Calculated properties

Within DFT-r2SCAN, an O atom (bonded to 3 In and 1 Zn; 3.73 Å from the defect) at interstitial H (charge -1; as a hydroxyl; nearest metals Zn at 2.5 Å, In at 2.6 Å, In at 2.6 Å, In at 3.0 Å and In at 3.3 Å) in amorphous indium gallium zinc oxide with an atomic ratio of In:Ga:Zn = 10:1:1 (remark: not checked against measurements; a learned potential made the glass; it may ionize in a larger cell; metals trap two of the electrons, and in HSE06 such forms are almost never as stable as charge +1; without the cell's charged background, about 0.2 eV higher per unit of positive charge; with the core hole its sign may differ) is found to have an initial-state ΔBE(O 1s) vs. the O mean in the defect-free film of 0.17 eV and an initial-state ΔBE(O 1s) vs. the same atom without the defect of 0.11 eV. t-phase ZrO2 (P42/nmc) with 6.25% Y (cation-site basis) and 1.56% compensating O vacancies (O-site basis) (clamped to the polar phase's (111) plane at -3% biaxial strain, in its own lowest orientation, one quasi-random Zr30Y2O63 cell) was studied in DFT (LDA) (remark: not checked against measurements; the tetragonal cell is distorted, and is tetragonal only on average), where its pseudocubic short-axis length equals 5.022 Å, its pseudocubic lattice parameter b_pc, with a_pc ≤ b_pc ≤ c_pc equals 5.030 Å and its largest of the three pseudocubic cell lengths equals 5.112 Å.